Relaxed structures from a DFT study of a Si vacancy near the interface of SiO2 on Si(001) (model 3)

They can include metastable forms and reference structures, such as a clean host or a free molecule. Learned potentials proposed many of the starting structures, and made any amorphous part.

A periodic cell (H6O69Si132, charge -3, net moment 1 μB), relaxed in r2SCAN:
207
Lattice="10.8886 0 0 0 10.8886 0 0.5359 0.1607 30.0152" pbc="T T T"
O 2.849 8.21 0.162
O 8.35 2.722 0.263
Si 4.436 4.119 0.685
Si 1.695 7.124 0.658
Si 3.963 9.328 0.682
Si 1.337 1.318 0.764
Si 7.283 1.585 0.822
Si 7.502 7.409 0.844
Si 9.183 9.121 0.812
Si 9.46 3.782 0.893
Si 2.854 5.429 1.882
Si 2.869 0.054 2.009
Si 8.376 5.538 2.017
Si 0.131 8.232 2.015
Si 5.616 8.245 1.995
Si 5.719 2.796 2.098
Si 8.334 10.866 2.135
Si 0.069 2.618 2.218
Si 4.257 6.791 3.301
Si 4.265 1.416 3.371
Si 1.527 4.097 3.357
Si 7.026 4.193 3.443
Si 9.762 6.815 3.428
Si 1.499 9.589 3.392
Si 6.888 9.598 3.47
Si 9.651 1.284 3.572
Si 2.902 2.771 4.728
Si 2.9 8.182 4.667
Si 8.338 8.198 4.727
Si 5.574 0.085 4.807
Si 8.325 2.769 4.792
Si 0.215 5.457 4.773
Si 5.599 5.504 4.754
Si 0.183 10.869 4.849
Si 1.544 1.401 6.118
Si 4.255 4.136 6.119
Si 9.719 4.103 6.127
Si 1.578 6.845 6.107
Si 6.976 6.86 6.114
Si 4.221 9.55 6.097
Si 6.951 1.444 6.166
Si 9.693 9.515 6.168
Si 0.181 2.746 7.482
Si 5.608 2.817 7.52
Si 2.925 5.507 7.5
Si 8.345 5.476 7.454
Si 0.218 8.177 7.503
Si 5.606 8.222 7.47
Si 2.886 10.92 7.469
Si 8.321 10.922 7.476
Si 4.235 1.415 8.816
Si 9.69 1.387 8.838
Si 1.548 4.115 8.821
Si 9.716 6.811 8.821
Si 6.982 4.189 8.889
Si 4.286 6.873 8.896
Si 1.59 9.55 8.884
Si 6.951 9.579 8.85
Si 8.321 8.154 10.147
Si 5.562 0.073 10.186
Si 2.907 2.781 10.198
Si 8.324 2.76 10.198
Si 0.193 5.452 10.182
Si 11.057 10.9 10.18
Si 5.685 5.598 10.306
Si 3.007 8.263 10.323
Si 1.534 1.384 11.513
Si 6.923 1.409 11.543
Si 9.71 4.1 11.546
Si 1.567 6.815 11.534
Si 9.644 9.532 11.478
Si 4.285 4.162 11.559
Si 6.99 7.041 11.749
Si 4.438 9.631 11.771
Si 10.963 8.095 12.813
Si 8.039 10.652 12.786
Si 11.028 2.674 12.861
Si 8.341 5.471 12.883
Si 3.008 5.568 12.935
Si 2.861 10.954 12.932
Si 5.559 2.772 12.972
Si 6.187 8.839 13.489
Si 9.489 1.197 13.966
Si 1.446 9.436 14.103
Si 1.581 4.089 14.178
Si 4.454 7.11 14.187
Si 6.958 4.178 14.296
Si 9.645 6.797 14.316
Si 4.178 1.41 14.385
Si 7.957 8.142 15.327
Si 10.791 10.668 15.308
Si 8.318 2.619 15.424
Si 5.525 10.676 15.404
Si 11.083 5.376 15.544
Si 2.817 8.176 15.525
Si 5.726 5.747 15.635
Si 3.006 2.974 15.731
O 0.919 0.737 16.175
Si 7.147 1.05 16.725
Si 10.044 3.607 16.667
Si 9.178 9.64 16.658
Si 4.165 4.627 16.84
Si 1.759 6.551 16.839
Si 3.981 9.665 16.885
Si 0.729 1.978 17.182
O 2.252 2.55 17.188
Si 6.902 7.097 17.208
O 8.255 10.854 17.307
O 2.969 5.605 17.433
H 3.11 10.562 17.704
O 6.606 1.917 18.039
H 9.635 3.965 18.039
O 9.758 8.811 17.983
O 1.002 7.192 18.146
O 4.928 3.995 18.15
Si 5.373 8.512 18.337
O 11.114 1.319 18.58
Si 6.24 3.311 18.777
Si 10.484 7.612 18.795
O 7.494 4.355 18.863
O 9.517 6.307 18.915
Si 7.923 5.932 19.059
O 5.995 9.765 19.268
O 4.75 7.499 19.515
Si 10.836 1.25 20.143
O 5.826 2.979 20.307
O 10.875 8.142 20.288
O 9.245 1.183 20.521
O 7.695 6.226 20.683
Si 5.612 10.35 20.722
O 0.598 10.752 20.701
O 4.581 0.709 20.774
O 0.6 2.558 20.807
O 3.227 2.918 21.003
Si 4.556 7.622 21.11
Si 4.688 2.272 21.188
Si 10.826 9.395 21.287
O 6.959 10.905 21.421
O 1.569 4.915 21.46
O 3.03 7.211 21.482
Si 8.529 0.235 21.63
Si 1.774 3.296 21.613
O 4.904 9.147 21.563
O 9.26 9.682 21.617
O 5.511 6.639 21.971
Si 7.007 6.055 22.132
Si 2.326 6.04 22.337
O 6.963 4.5 22.617
O 5.191 2.479 22.727
O 0.721 9.08 22.663
O 8.749 0.909 23.08
O 1.593 2.784 23.137
O 3.472 5.222 23.138
O 7.732 6.892 23.335
O 1.348 6.678 23.454
Si 6.18 3.446 23.57
H 2.044 3.232 23.859
Si 0.647 8.062 23.906
O 10.011 7.744 24.266
O 7.188 2.52 24.429
Si 8.097 1.186 24.521
O 5.328 4.295 24.657
Si 3.934 5.097 24.668
Si 8.575 7.185 24.686
O 7.2 10.784 24.964
O 1.362 8.703 25.191
O 4.105 6.557 25.324
O 2.751 4.221 25.358
O 9.327 1.46 25.536
O 8.753 5.8 25.523
O 7.918 8.324 25.65
O 5.421 8.844 25.783
H 2.871 10.595 25.888
Si 6.885 9.54 25.965
O 0.772 2.701 26.208
Si 4.534 7.647 26.447
Si 2.131 9.442 26.411
Si 10.162 2.242 26.676
Si 2.055 3.573 26.669
O 9.358 3.616 27.01
Si 8.993 5.202 27.016
O 3.191 8.351 27.021
O 3.156 2.621 27.365
O 5.329 4.15 27.437
O 1.067 9.962 27.511
O 6.961 10.169 27.461
O 1.657 4.788 27.641
O 5.38 6.828 27.566
O 10.221 6.031 27.703
O 5.409 1.437 27.757
O 7.617 5.404 27.828
O 10.348 1.186 27.889
Si 4.612 2.816 28.049
Si 6.037 5.45 28.137
Si 6.186 0.228 28.541
Si 0.6 5.541 28.614
Si 11.06 10.781 28.596
O 9.977 9.767 29.239
O 1.402 6.741 29.331
O 5.125 10.191 29.333
H 7.732 7.315 29.428
O 7.242 0.946 29.515
O 4.473 3.115 29.627
O 10.913 4.458 29.645
O 5.796 5.356 29.733
O 1.077 0.392 29.823
H 2.401 2.474 29.841

A periodic cell (H6O69Si132, charge -3, net moment 1 μB), relaxed in r2SCAN:
207
Lattice="10.8886 0 0 0 10.8886 0 0.5359 0.1607 30.0152" pbc="T T T"
O 2.797 8.158 0.165
O 8.309 2.663 0.266
Si 4.397 4.074 0.688
Si 1.651 7.07 0.671
Si 3.914 9.272 0.684
Si 1.293 1.275 0.788
Si 7.237 1.536 0.838
Si 7.449 7.356 0.842
Si 9.131 9.076 0.802
Si 9.419 3.725 0.89
Si 2.804 5.368 1.887
Si 8.319 5.475 2.01
Si 0.069 8.174 2.015
Si 5.552 8.171 1.998
Si 2.812 10.875 2.021
Si 5.663 2.737 2.106
Si 8.275 10.804 2.147
Si 10.899 2.561 2.235
Si 4.189 6.716 3.323
Si 4.206 1.349 3.377
Si 1.471 4.037 3.364
Si 9.694 6.755 3.426
Si 1.433 9.522 3.402
Si 6.971 4.128 3.452
Si 6.816 9.526 3.463
Si 9.59 1.222 3.587
Si 2.831 2.692 4.731
Si 2.815 8.101 4.683
Si 8.249 8.121 4.721
Si 8.251 2.695 4.811
Si 0.138 5.385 4.771
Si 5.526 5.41 4.774
Si 5.498 10.885 4.809
Si 0.109 10.793 4.867
Si 1.476 1.329 6.132
Si 4.181 4.024 6.143
Si 9.647 4.036 6.138
Si 1.474 6.768 6.125
Si 6.894 6.781 6.121
Si 4.138 9.465 6.105
Si 6.875 1.342 6.17
Si 9.587 9.44 6.164
Si 5.515 2.657 7.545
Si 10.992 2.672 7.492
Si 2.836 5.415 7.488
Si 8.252 5.393 7.465
Si 5.519 8.136 7.481
Si 10.95 8.085 7.508
Si 2.797 10.823 7.482
Si 8.232 10.835 7.51
Si 1.472 4.037 8.83
Si 1.425 9.475 8.848
Si 4.16 1.241 8.888
Si 9.611 1.317 8.856
Si 6.897 4.053 8.857
Si 9.565 6.74 8.878
Si 4.185 6.778 8.88
Si 6.854 9.482 8.888
Si 2.836 2.676 10.188
Si 8.242 2.675 10.222
Si 5.572 5.421 10.236
Si 10.982 5.384 10.173
Si 2.795 8.147 10.231
Si 10.957 10.833 10.216
Si 8.148 8.069 10.257
Si 5.463 10.751 10.321
Si 1.475 1.322 11.532
Si 4.171 4.069 11.549
Si 1.47 6.707 11.535
Si 9.547 9.457 11.534
Si 6.825 1.33 11.575
Si 9.65 4.041 11.554
Si 6.754 6.8 11.758
Si 4.139 9.338 11.788
Si 10.956 8.088 12.83
Si 11.048 2.699 12.88
Si 8.304 5.434 12.896
Si 3.037 5.597 12.911
Si 8.113 10.766 12.876
Si 5.538 2.768 12.973
Si 2.812 10.911 12.965
Si 5.101 7.72 13.516
Si 9.546 1.288 14.073
Si 1.609 4.136 14.122
Si 1.413 9.44 14.161
Si 6.947 4.174 14.324
Si 9.633 6.808 14.304
Si 6.722 9.418 14.291
Si 4.192 1.414 14.382
Si 5.769 6.035 15.298
Si 3.07 8.22 15.254
Si 10.876 10.778 15.405
Si 8.37 2.71 15.525
Si 11.143 5.447 15.505
Si 8.264 8.243 15.64
Si 3.066 3.059 15.675
Si 5.567 10.931 15.727
O 1.069 0.908 16.115
Si 4.269 4.828 16.576
Si 10.142 3.714 16.716
Si 1.896 6.683 16.677
Si 7.257 1.208 16.935
Si 3.951 9.644 16.884
Si 9.383 9.818 16.906
Si 0.861 2.092 17.194
O 2.375 2.696 17.187
Si 6.922 7.115 17.194
O 3.064 5.699 17.305
O 8.338 10.967 17.477
H 3.083 10.521 17.73
O 5.249 4.251 17.771
O 1.123 7.35 17.986
H 9.748 4.086 18.091
O 6.754 2.078 18.248
Si 5.395 8.524 18.306
O 9.991 9.076 18.255
O 0.376 1.355 18.569
Si 6.318 3.555 18.742
Si 10.696 7.733 18.831
O 9.637 6.49 18.91
O 7.621 4.509 18.974
Si 8.044 6.096 19.086
O 6.035 9.798 19.19
O 4.804 7.524 19.51
Si 10.906 1.273 20.124
O 5.593 3.363 20.176
O 11.187 8.136 20.34
O 9.312 1.149 20.471
O 4.749 0.863 20.602
Si 5.669 10.424 20.629
O 7.796 6.413 20.703
O 0.705 10.806 20.722
O 0.556 2.629 20.801
Si 4.692 2.404 21.092
O 3.157 2.867 21.055
Si 4.595 7.711 21.096
Si 10.972 9.419 21.293
O 1.609 4.974 21.428
O 7.041 10.857 21.359
O 3.087 7.26 21.487
O 4.873 9.273 21.472
O 9.373 9.635 21.515
Si 8.611 0.175 21.569
Si 1.727 3.35 21.626
O 5.582 6.782 21.984
Si 7.072 6.178 22.13
Si 2.375 6.081 22.323
O 5.287 2.554 22.599
O 7.014 4.607 22.579
O 0.776 9.154 22.727
O 8.804 0.804 23.046
O 3.508 5.238 23.122
O 1.477 2.897 23.157
O 1.397 6.716 23.44
O 7.789 6.973 23.36
Si 6.25 3.5 23.49
H 1.967 3.311 23.874
Si 0.706 8.091 23.932
O 7.266 2.532 24.296
O 10.081 7.75 24.318
Si 8.124 1.167 24.457
O 5.367 4.277 24.613
Si 3.97 5.079 24.653
Si 8.626 7.224 24.72
O 7.186 10.81 24.956
O 1.439 8.705 25.217
O 2.783 4.205 25.347
O 4.133 6.53 25.33
O 9.341 1.443 25.485
O 8.746 5.822 25.541
O 7.979 8.376 25.672
O 5.458 8.807 25.763
Si 6.897 9.554 25.957
H 2.904 10.607 25.987
O 0.777 2.68 26.166
Si 4.569 7.622 26.449
Si 2.172 9.429 26.464
Si 10.17 2.214 26.635
Si 2.053 3.553 26.644
O 9.364 3.589 26.971
Si 8.983 5.171 27.013
O 3.242 8.334 27.049
O 3.132 2.59 27.355
O 5.303 4.116 27.432
O 6.936 10.161 27.461
O 1.629 4.753 27.624
O 5.409 6.796 27.568
O 1.073 9.903 27.552
O 10.197 5.994 27.723
O 10.35 1.143 27.84
O 5.37 1.398 27.764
O 7.607 5.328 27.835
Si 4.583 2.782 28.046
Si 6.028 5.403 28.142
Si 6.144 0.19 28.55
Si 0.575 5.484 28.619
Si 11.035 10.748 28.593
O 9.936 9.748 29.236
O 1.373 6.68 29.342
O 5.088 10.139 29.338
H 7.677 7.262 29.426
O 7.194 0.902 29.533
O 4.434 3.079 29.622
O 10.886 4.392 29.644
O 5.769 5.306 29.737
O 1.029 0.376 29.826
H 2.379 2.442 29.889

A periodic cell (H6O69Si132, charge -3, net moment 1 μB), relaxed in r2SCAN:
207
Lattice="10.8886 0 0 0 10.8886 0 0.5359 0.1607 30.0152" pbc="T T T"
O 2.848 8.146 0.16
O 8.357 2.657 0.265
Si 4.435 4.079 0.683
Si 1.695 7.066 0.669
Si 3.962 9.263 0.684
Si 1.338 1.266 0.778
Si 7.282 1.532 0.833
Si 7.505 7.347 0.836
Si 9.176 9.07 0.802
Si 9.465 3.722 0.891
Si 2.853 5.369 1.89
Si 8.372 5.472 2.011
Si 0.121 8.175 2.011
Si 5.614 8.165 1.989
Si 2.863 10.869 2.013
Si 5.711 2.739 2.096
Si 8.328 10.801 2.142
Si 0.07 2.562 2.226
Si 4.26 6.71 3.313
Si 4.265 1.34 3.367
Si 1.534 4.026 3.365
Si 7.027 4.122 3.445
Si 9.756 6.748 3.421
Si 1.496 9.514 3.399
Si 6.885 9.512 3.461
Si 9.658 1.213 3.576
Si 2.899 2.68 4.732
Si 2.897 8.1 4.67
Si 8.329 8.119 4.729
Si 8.318 2.689 4.794
Si 0.207 5.382 4.764
Si 5.59 5.402 4.774
Si 5.567 10.876 4.798
Si 0.183 10.791 4.862
Si 1.553 1.313 6.141
Si 6.955 1.328 6.15
Si 4.257 4.001 6.146
Si 9.716 4.027 6.121
Si 1.573 6.754 6.101
Si 6.959 6.782 6.114
Si 4.211 9.466 6.106
Si 9.691 9.431 6.175
Si 8.328 5.392 7.44
Si 5.595 2.621 7.541
Si 0.175 2.666 7.483
Si 2.915 5.401 7.482
Si 0.22 8.088 7.503
Si 5.59 8.138 7.482
Si 2.884 10.819 7.508
Si 8.32 10.834 7.492
Si 1.552 4.016 8.824
Si 6.973 4.036 8.82
Si 9.699 6.737 8.803
Si 4.264 1.204 8.934
Si 9.7 1.303 8.852
Si 4.25 6.769 8.875
Si 1.591 9.441 8.917
Si 6.942 9.496 8.867
Si 11.049 5.37 10.146
Si 8.289 8.06 10.142
Si 2.916 2.662 10.198
Si 8.32 2.686 10.192
Si 5.675 5.433 10.186
Si 11.063 10.816 10.209
Si 3.025 8.16 10.366
Si 5.562 10.687 10.393
Si 6.884 1.376 11.538
Si 4.254 4.101 11.524
Si 9.696 4.056 11.538
Si 1.49 6.757 11.483
Si 9.591 9.478 11.49
Si 1.606 1.252 11.553
Si 6.811 6.942 11.581
Si 4.601 9.094 12.174
Si 8.278 5.501 12.805
Si 10.95 8.091 12.805
Si 8.184 10.838 12.833
Si 11.097 2.667 12.852
Si 2.907 5.496 12.866
Si 5.55 2.773 12.964
Si 2.977 10.791 12.997
Si 4.223 7.24 13.866
Si 6.595 9.559 14.032
Si 9.552 1.361 14.061
Si 1.36 9.49 14.122
Si 1.531 4.109 14.183
Si 6.924 4.248 14.258
Si 9.573 6.838 14.265
Si 4.161 1.451 14.389
Si 5.659 5.979 15.367
Si 10.815 10.802 15.37
Si 8.305 2.753 15.495
Si 11.04 5.451 15.523
Si 2.765 8.232 15.463
Si 8.094 8.301 15.466
Si 3.002 3.046 15.707
Si 5.553 10.958 15.661
O 1.018 0.855 16.167
Si 10.071 3.697 16.722
Si 4.184 4.779 16.656
Si 1.752 6.618 16.803
Si 9.282 9.796 16.8
Si 7.208 1.21 16.899
Si 3.953 9.678 16.861
Si 6.843 7.178 17.14
Si 0.791 2.07 17.204
O 2.306 2.669 17.212
O 2.982 5.673 17.361
O 8.299 10.973 17.427
H 3.067 10.576 17.658
O 5.118 4.187 17.871
H 9.701 4.067 18.104
O 1.026 7.244 18.137
O 9.881 8.999 18.128
O 6.709 2.053 18.233
Si 5.345 8.557 18.321
O 11.176 1.367 18.585
Si 6.257 3.507 18.767
Si 10.556 7.715 18.848
O 7.539 4.498 18.923
O 9.511 6.468 18.913
Si 7.924 6.084 19.05
O 5.987 9.821 19.214
O 4.769 7.541 19.518
Si 10.835 1.297 20.14
O 5.614 3.302 20.235
O 11.001 8.173 20.348
O 9.242 1.191 20.489
O 4.656 0.852 20.645
O 7.66 6.404 20.663
Si 5.611 10.437 20.657
O 0.62 10.821 20.728
O 0.52 2.641 20.809
Si 4.647 2.394 21.137
O 3.13 2.907 21.066
Si 4.547 7.715 21.108
Si 10.874 9.45 21.317
O 1.555 4.987 21.434
O 6.97 10.912 21.384
O 3.032 7.27 21.474
O 4.835 9.271 21.495
Si 8.538 0.236 21.601
Si 1.689 3.365 21.635
O 9.287 9.691 21.58
O 5.516 6.783 22.013
Si 7.006 6.167 22.125
Si 2.327 6.094 22.323
O 6.959 4.597 22.571
O 5.23 2.544 22.651
O 0.734 9.168 22.716
O 8.748 0.892 23.059
O 3.463 5.255 23.119
O 1.445 2.905 23.163
O 7.767 6.952 23.334
O 1.356 6.733 23.441
Si 6.204 3.508 23.516
H 1.938 3.313 23.884
Si 0.67 8.111 23.929
O 10.041 7.781 24.296
O 7.215 2.563 24.353
Si 8.087 1.203 24.491
O 5.334 4.321 24.618
Si 3.93 5.106 24.651
Si 8.599 7.222 24.698
O 7.167 10.821 24.956
O 1.409 8.72 25.211
O 2.759 4.209 25.338
O 4.088 6.556 25.327
O 9.315 1.462 25.51
O 8.759 5.829 25.527
O 7.938 8.367 25.646
O 5.431 8.828 25.768
H 2.902 10.61 25.947
Si 6.879 9.559 25.953
O 0.777 2.675 26.184
Si 2.161 9.448 26.447
Si 4.545 7.637 26.45
Si 2.056 3.553 26.649
Si 10.163 2.227 26.655
O 9.368 3.61 26.978
Si 8.996 5.194 27.008
O 3.219 8.351 27.048
O 3.154 2.6 27.345
O 5.328 4.12 27.424
O 1.074 9.944 27.532
O 6.952 10.163 27.454
O 1.647 4.761 27.621
O 5.393 6.801 27.555
O 10.217 6.009 27.717
O 5.392 1.403 27.766
O 7.615 5.368 27.815
O 10.341 1.161 27.862
Si 4.605 2.789 28.042
Si 6.037 5.418 28.13
Si 6.172 0.196 28.551
Si 0.596 5.496 28.617
Si 11.042 10.763 28.597
O 9.961 9.741 29.231
O 1.405 6.684 29.341
O 5.123 10.139 29.337
H 7.736 7.252 29.42
O 7.231 0.906 29.524
O 4.461 3.09 29.616
O 10.911 4.397 29.633
O 5.793 5.317 29.726
O 1.044 0.375 29.831
H 2.424 2.415 29.861

A periodic cell (H6O69Si132, charge -2), relaxed in r2SCAN:
207
Lattice="10.8886 0 0 0 10.8886 0 0.5359 0.1607 30.0152" pbc="T T T"
O 2.796 8.158 0.171
O 8.304 2.667 0.269
Si 1.645 7.064 0.646
Si 4.394 4.078 0.662
Si 3.917 9.277 0.662
Si 1.276 1.266 0.759
Si 7.231 1.53 0.813
Si 7.436 7.351 0.807
Si 9.13 9.078 0.775
Si 9.417 3.739 0.865
Si 2.803 5.369 1.883
Si 8.305 5.482 2.005
Si 0.073 8.171 2.006
Si 5.553 8.167 1.992
Si 2.807 10.882 2.01
Si 5.654 2.735 2.095
Si 8.275 10.809 2.139
Si 10.901 2.575 2.222
Si 4.191 6.713 3.32
Si 4.203 1.348 3.374
Si 1.467 4.046 3.365
Si 6.961 4.124 3.446
Si 9.69 6.756 3.42
Si 1.43 9.527 3.396
Si 6.816 9.528 3.457
Si 9.599 1.228 3.575
Si 2.829 2.696 4.745
Si 2.813 8.106 4.695
Si 8.247 8.123 4.744
Si 8.254 2.693 4.822
Si 0.135 5.394 4.783
Si 5.526 5.41 4.785
Si 5.5 10.887 4.818
Si 0.11 10.799 4.874
Si 1.475 1.331 6.145
Si 9.647 4.041 6.149
Si 1.472 6.775 6.138
Si 6.89 6.78 6.135
Si 4.14 9.47 6.116
Si 6.875 1.343 6.181
Si 4.182 4.028 6.157
Si 9.59 9.448 6.178
Si 10.993 2.676 7.509
Si 2.836 5.421 7.506
Si 8.251 5.397 7.484
Si 5.519 8.139 7.5
Si 10.951 8.091 7.529
Si 2.798 10.828 7.499
Si 8.233 10.839 7.531
Si 5.516 2.66 7.562
Si 1.472 4.041 8.846
Si 4.162 1.245 8.905
Si 9.612 1.322 8.874
Si 6.897 4.056 8.875
Si 9.565 6.744 8.895
Si 4.185 6.782 8.898
Si 1.427 9.48 8.866
Si 6.854 9.485 8.907
Si 2.838 2.681 10.204
Si 8.242 2.679 10.241
Si 10.982 5.387 10.189
Si 2.797 8.152 10.249
Si 10.958 10.837 10.234
Si 5.573 5.426 10.254
Si 8.146 8.069 10.275
Si 5.462 10.753 10.339
Si 1.476 1.327 11.546
Si 1.47 6.711 11.547
Si 9.546 9.46 11.547
Si 6.823 1.334 11.59
Si 9.649 4.045 11.57
Si 4.171 4.074 11.565
Si 6.75 6.806 11.778
Si 4.141 9.342 11.807
Si 10.955 8.089 12.841
Si 11.046 2.701 12.894
Si 8.304 5.439 12.91
Si 3.033 5.6 12.925
Si 8.109 10.767 12.889
Si 5.539 2.773 12.988
Si 2.814 10.918 12.977
Si 5.086 7.724 13.552
Si 9.544 1.287 14.084
Si 1.607 4.136 14.135
Si 1.416 9.442 14.166
Si 6.951 4.177 14.338
Si 9.634 6.812 14.317
Si 6.719 9.42 14.305
Si 4.193 1.417 14.395
Si 5.773 6.034 15.316
Si 3.074 8.222 15.258
Si 10.88 10.779 15.414
Si 8.373 2.711 15.538
Si 11.142 5.447 15.516
Si 8.267 8.25 15.649
Si 3.067 3.06 15.687
Si 5.569 10.937 15.737
O 1.075 0.92 16.101
Si 4.27 4.827 16.589
Si 10.145 3.714 16.73
Si 1.898 6.681 16.683
Si 7.258 1.21 16.948
Si 3.955 9.646 16.888
Si 9.388 9.822 16.918
Si 0.864 2.089 17.198
O 2.377 2.696 17.196
Si 6.927 7.119 17.2
O 3.065 5.7 17.314
O 8.34 10.97 17.482
H 3.067 10.516 17.72
O 5.251 4.25 17.779
O 1.126 7.361 17.982
H 9.753 4.085 18.104
O 6.753 2.077 18.258
Si 5.397 8.527 18.312
O 9.992 9.078 18.264
O 0.375 1.333 18.56
Si 6.321 3.556 18.753
Si 10.7 7.734 18.837
O 9.642 6.49 18.907
O 7.626 4.508 18.971
Si 8.05 6.093 19.085
O 6.037 9.801 19.19
O 4.806 7.524 19.509
Si 10.908 1.266 20.118
O 5.598 3.368 20.186
O 11.191 8.133 20.344
O 9.315 1.144 20.464
O 4.751 0.865 20.601
Si 5.671 10.426 20.631
O 7.794 6.415 20.697
O 0.709 10.804 20.725
O 0.56 2.63 20.777
Si 4.692 2.404 21.095
O 3.159 2.868 21.057
Si 4.594 7.713 21.096
Si 10.975 9.418 21.296
O 1.607 4.975 21.416
O 7.043 10.856 21.36
O 3.086 7.262 21.484
O 4.874 9.274 21.471
O 9.376 9.633 21.516
Si 8.613 0.173 21.564
Si 1.723 3.35 21.613
O 5.58 6.782 21.983
Si 7.07 6.178 22.123
Si 2.374 6.079 22.313
O 5.288 2.552 22.604
O 7.016 4.609 22.576
O 0.775 9.151 22.732
O 8.809 0.809 23.04
O 1.461 2.898 23.143
O 3.51 5.234 23.109
O 7.791 6.976 23.349
O 1.403 6.71 23.44
Si 6.253 3.501 23.487
H 1.962 3.303 23.857
Si 0.708 8.082 23.93
O 7.27 2.537 24.298
O 10.086 7.736 24.325
Si 8.123 1.168 24.446
O 5.371 4.282 24.611
Si 3.971 5.078 24.637
Si 8.625 7.22 24.708
O 7.182 10.81 24.943
O 1.436 8.694 25.222
O 2.787 4.2 25.335
O 4.125 6.527 25.325
O 9.335 1.433 25.487
O 8.73 5.815 25.532
O 7.979 8.371 25.663
O 5.455 8.807 25.747
Si 6.897 9.55 25.934
H 2.897 10.61 25.98
O 0.775 2.676 26.158
Si 4.568 7.622 26.432
Si 2.175 9.426 26.455
Si 10.168 2.211 26.624
Si 2.052 3.55 26.624
O 9.365 3.585 26.971
Si 8.976 5.166 26.997
O 3.249 8.338 27.049
O 3.126 2.587 27.347
O 5.301 4.115 27.425
O 6.934 10.155 27.444
O 1.633 4.75 27.611
O 5.413 6.8 27.555
O 1.083 9.899 27.558
O 10.191 5.995 27.709
O 10.354 1.146 27.84
O 5.37 1.401 27.758
O 7.61 5.322 27.839
Si 4.577 2.783 28.03
Si 6.027 5.406 28.122
Si 6.146 0.187 28.523
Si 0.573 5.484 28.589
Si 11.026 10.739 28.576
O 9.918 9.734 29.211
O 1.366 6.683 29.323
O 5.091 10.141 29.325
H 7.679 7.276 29.388
O 7.2 0.89 29.515
O 4.425 3.078 29.612
O 10.888 4.399 29.629
O 5.763 5.313 29.723
H 2.357 2.406 29.828
O 0.985 0.345 29.85
